Computed values

SnGeO4 in I41md, Ge interstitial (Ge_{i}), in the growth that favours it most | r²SCAN with HSE06 band edges (remark: further charges may be stable) | formation energy with Fermi level at valence band top (charge +2): -2.44 eV
Sr5Si2N6 in C2/c | r²SCAN + SOC | undoped Seebeck coefficient with scattering by density of states (900 K): -1013 μV/K
monoclinic indium niobate, W substituting for Nb (WNb), in the growth that favours it most | r²SCAN with HSE06 band edges | formation energy with Fermi level in mid gap: -1.23 eV
Si(110)–YPb2 interface | DFT-r2SCAN | interface energy: 0.36 J/m²
MnMg4Se5 in I-4 | r²SCAN+rVV10 | rms displacement at 298 K (Mg, c): 0.125 Å | rms displacement at 298 K (Mg, perpendicular to c): 0.125 Å | rms displacement at 298 K (Mn, c): 0.125 Å | rms displacement at 298 K (Mn, perpendicular to c): 0.125 Å | rms displacement at 298 K (Se, c): 0.116 Å | rms displacement at 298 K (Se, perpendicular to c): 0.116 Å
Re2Y5O12 in C2/m | DFT-HSE06 | calculated band gap: 0.77 eV
Mn2ScInO6 in R3 | r²SCAN + SOC | magnetic anisotropy constant: 0.037 MJ/m³ | magnetic anisotropy energy: 0.013 meV per magnetic atom
BaFeAsF in P4/nmm | DFT-HSE06 | calculated least direct gap: 1.70 eV
MgGeN2 (magnesium germanium nitride) in Cm | DFT-r2SCAN | rms displacement along one axis at 298 K (Mg): 0.070 Å | rms displacement along one axis at 298 K (Ge): 0.056 Å | rms displacement along one axis at 298 K (N): 0.066 Å
NiFeCr2 in Cmm2 | DFT-r2SCAN | energy of formation: 0.10 eV per atom
AuRhBa2N in P4/mmm, Mössbauer hyperfine parameters of 197Au | r²SCAN+rVV10 | quadrupole splitting (Au): -0.37 mm/s | field gradient Vzz (Au): -3.53 ×10²¹ V/m² | field gradient's asymmetry (Au): 0.00
Ir2MnZr3 in P4/mmm, Mössbauer hyperfine parameters of 193Ir | DFT-r2SCAN | quadrupole splitting (Ir): -1.63 mm/s | field gradient Vzz (Ir): -10.6 ×10²¹ V/m² | field gradient's asymmetry (Ir): 0.00
CdCu2GeSeS3 in Cm | GW (G₀W₀@r²SCAN) | calculated band gap: 1.35 eV
2D heterostructure Bi2Se3/PtSe2 | HSE06 with a spin-orbit shift | calculated lower sheet's gap: 1.741 eV | calculated upper sheet's gap: 0.792 eV
In2BaO4 in P21/c, N substituting for O (NO), site 4e at 0.46 0.6 0.19, in the growth that favours it most | r²SCAN with HSE06 band edges | formation energy with Fermi level at valence band top (charge +3): -1.01 eV | formation energy with Fermi level at valence band top (charge +2): 0.24 eV
Ru4MgSr10O20 in I4/m | r²SCAN + SOC | orbital moments (spins along c, Ru): 0.016 μB | orbital moments (spins along a, Ru): 0.022 μB